## GaN in P63mc, no. 186, periodically ordered alloy containing 1 Sc_Ga per 8 Ga lattice sites, wurtzite structure, neutral Ga7ScN8 cell of symmetry P3m1, in tension along [0001], other stresses relaxed
DFT (r2SCAN) results
minimum Ga–N distance at maximum stress among atoms that are neighbors in the unstrained crystal: 1.95 Å
max. Ga-N interatomic distance at max. stress (zero-strain neighbor list): 2.32 Å
minimum Sc–N distance at maximum stress among atoms that are neighbors in the unstrained crystal: 2.07 Å
max. Sc-N interatomic distance at max. stress (zero-strain neighbor list): 2.25 Å